crystal	symmetry	case	method	remark	result
Ta$_{2}$Ca$_{2}$O$_{7}$	#227	carbon incorporated on the oxygen sublattice (next to 4 Ca), 1 of 28 replaced	r²SCAN+rVV10	doubtful: it includes the strain energy of another functional's geometry	substitution energy 9.29 eV
AuLaAs	#156	neutral carbon interstitial, 27-atom host supercell	r²SCAN	-	density of states within about 0.4 eV of the Fermi level 0.406 states/eV per atom
Zn$_{6}$HfSc$_{5}$	#65	-	PBEsol	-	elastic Debye temperature 357.8 K
SnSrO$_{3}$	#74	phosphorus incorporated on the oxygen sublattice (4-fold site), with 4.17% phosphorus	r²SCAN	-	lattice constant a 5.796 Å; lattice constant b 8.094 Å; lattice constant c 5.873 Å; mean distance from the doped site to its 2 nearest neighbours 2.364 Å; change in volume per atom 3.823 %